First-principles data

Q: What does r2SCAN+rVV10 give for the reaction O-Ta(NtBu)(NEtMe)2* + H2O → O-Ta(NtBu)(NEtMe)(OH)* + HNEtMe (co-reactant's ligand exchange; following O-H* + Ta(NtBu)(NEtMe)3 → O-Ta(NtBu)(NEtMe)2* + HNEtMe; the grafted Ta is bonded to one O of the surface) on SiO2(101) (α-cristobalite, 4.9 single silanols/nm²) (1.63 nm² supercell) (remark: the reference surface relaxed to a lower form)?
A: The zero-point correction to the barrier height measured from the adsorbed reactants is -0.04 eV, the vibrational zero-point contribution to the saddle-point energy relative to the reactants at infinite separation is 0.08 eV, the change in zero-point energy upon adsorption, before any reaction is 0.12 eV and the ΔZPVE from isolated reactants to isolated products is 0.11 eV.